DFT results

compound; system; functional; shortest Ta-Ru distance [Å]; Bader charge of the Ta solute [e]; expansion normal to the boundary, relative to the clean one [Å]
Ta-doped (112̄3)[11̄00] symmetric tilt grain boundary in hcp Ru; sitting substitutionally on Ru positions, solute excess counted as 3.63 solute atoms per nm²; r2SCAN meta-GGA; 2.66; 1.40; 0.08